DFT results

## tantalum tungsten molybdenum nitride (TaWMoN3) in R3, no. 146
PET-MAD-S 1.6 (machine-learned potential) results
minimum optical phonon frequency ω_min at the Γ point (imaginary modes negative): 156.2 cm^-1

## indium iodide (InI) in Cmcm, no. 63, -0.8% uniaxial strain along [010]
r2SCAN+D3(BJ) results
electron band mass: 0.25 m_0

## PtAl intermetallic in R-3m, no. 166
MACE-MPA-0 (machine-learned potential) results
mean atomic volume: 15 A^3/atom

## CoO4Sb in I-4m2, no. 119, +1.6% biaxial strain in the (100) plane, other dimensions held
PBEsol results
electronic density of states near the Fermi level (within about 0.2 eV): 0.402 states/eV per atom
spin polarization near the Fermi level: -55.15 %
ΔE vs. the undeformed cell: 6.618 meV atom⁻¹
average in-plane normal stress (+ tensile, − compressive): 5.234 GPa

## gallium aluminum nitride (Ga5AlN6) in R3, no. 146, +1.6% uniaxial strain along [0001], other dimensions held
GFN1-xTB (tight binding) results
ΔE vs. the undeformed cell: 1.990 meV atom⁻¹
applied uniaxial stress (σ > 0 for tension): 3.043 GPa

## EuZrS3 in Pnma
PBE+U results
formation energy per atom: -2.1 eV/atom

## In5BN6 in P31m
PBE0 results
computed lowest direct bandgap: 1.821 eV

## gallium nitride (GaN) in P6_3/mmc, no. 194
LDA results
remark: doubtful
m_h* (harmonic average over directions): 1.617 m_0
experimental value: GaN (P63mc): hole mass = 0.6 m_e (300 K)